Calculated properties

transition-state theory on HSE06-D3(BJ)//r2SCAN+rVV10 run on amorphous SiO₂ with a methylated surface, used as a model of SiOCH, having 2.8 Si-CH₃ and 1.4 OH per square nanometer, reaction O-H* + Ru(EtCp)(dmpd) → O-Ru(EtCp)* + Hdmpd (Ru(EtCp)(dmpd) = (2,4-dimethylpentadienyl)(ethylcyclopentadienyl)ruthenium) at a full inhibitor layer of bis(dimethylamino)dimethylsilane (bound by SiMe2(NMe2)2 + H* → SiC4H12N* + C2H7N; 0.7 per nm²), 1.45 nm² supercell, gas pressure 10 Pa (remark: not checked against measurements; from a constrained structure, not a true saddle; one patch of a glass that a learned potential made; the slab may have a lower form; the top may be a constrained point on the way into the layer; with estimated vibrations) finished: lg(r_net / s⁻¹) per site, competing pathways excluded, T = 150 °C = -16.5, lg(r_net / s⁻¹) per site, competing pathways excluded, T = 250 °C = -13.1, lg(r_net / s⁻¹) per site, competing pathways excluded, T = 350 °C = -11.1
transition-state theory on rev-vdW-DF2//r2SCAN+rVV10 run on bare Ru(0001), reaction [C4H9S]* + Ru(EtCp)(NC4H4) → EtCp* + [C4H9S]Ru(NC4H4) (Ru(EtCp)(NC4H4) = (ethylcyclopentadienyl)(pyrrolyl)ruthenium) at a full inhibitor layer of butanethiol (bound by BuSH → C4H9S* + ½ H2; 5.7 per nm²), less one molecule per cell,, 1.57 nm² cell, gas at 10 Pa (remark: not checked against measurements; an inhibitor lifts off the surface, over an unknown barrier; from a constrained structure, not a true saddle; includes a rearrangement of the surface; the final products' energy is unknown; the top may be a constrained point on the way into the layer; with estimated vibrations) finished: lg(r_net / s⁻¹) per site, competing pathways excluded, T = 150 °C = -31.9, lg(r_net / s⁻¹) per site, competing pathways excluded, T = 250 °C = -26.1, lg(r_net / s⁻¹) per site, competing pathways excluded, T = 350 °C = -22.0
transition-state theory on ωB97M-V//r2SCAN+rVV10 run on a-Si₃N₄ with 4.3 NH₂/nm² and 4.3 NH/nm², reaction N-H* + Ru(tmm)(CO)3 → N-Ru(CO)3(tmm·H)* (Ru(tmm)(CO)3 = tricarbonyl(trimethylenemethane)ruthenium) at a full inhibitor layer of benzoic acid (bound by PhCOOH + NH2* → C7H5O2* + NH3; 4.3 per nm²), 1.16 nm² supercell, gas pressure 10 Pa (remark: not checked against measurements; from a constrained structure, not a true saddle; its edge-sharing tetrahedra may be unusually reactive; one patch of a glass that a learned potential made; the final products' energy is unknown; the slab has a lower form; with estimated vibrations) finished: lg(r_net / s⁻¹) per site, competing pathways excluded, T = 150 °C = -52.9, lg(r_net / s⁻¹) per site, competing pathways excluded, T = 250 °C = -42.9, lg(r_net / s⁻¹) per site, competing pathways excluded, T = 350 °C = -36.1
transition-state theory on r2SCAN+rVV10 run on clean (110) surface of tungsten, reaction HfCp(NMe2)3 → C11H22HfN3* + H* (by C-H scission; HfCp(NMe2)3 = (cyclopentadienyl)tris(dimethylamido)hafnium) at a full inhibitor layer of hexanethiol (bound by HexSH → C6H13S* + ½ H2; 6.1 per nm²), less one molecule per cell,, 1.48 nm² supercell, gas pressure 10 Pa (remark: not checked against measurements; from a constrained structure, not a true saddle; the final products' energy is unknown; the inhibitors move aside, over an unknown barrier; the reference layer relaxed to a lower form; with estimated vibrations) finished: lg(r_net / s⁻¹) per site, competing pathways excluded, T = 150 °C = -63.8, lg(r_net / s⁻¹) per site, competing pathways excluded, T = 250 °C = -53.0, lg(r_net / s⁻¹) per site, competing pathways excluded, T = 350 °C = -45.6
transition-state theory on r2SCAN+rVV10 run on amorphous Al₂O₃ with 7.2 OH per 100 Å² of surface, reaction [C2H3O2]* + Mo(C6H6)2 → [C2H3O2]Mo(C6H6)* + C6H6 at a full inhibitor layer of acetic acid (bound by AcOH + OH* → C2H3O2* + H2O; 5.4 per nm²), 1.11 nm² supercell, gas pressure 10 Pa (remark: not checked against measurements; a structure isn't fully relaxed; from a constrained structure, not a true saddle; one patch of a glass that a learned potential made; the reference layer relaxed to a lower form; the slab has a lower form; with estimated vibrations) finished: lg(r_net / s⁻¹) per site, competing pathways excluded, T = 150 °C = -13.0, lg(r_net / s⁻¹) per site, competing pathways excluded, T = 250 °C = -9.9, lg(r_net / s⁻¹) per site, competing pathways excluded, T = 350 °C = -8.0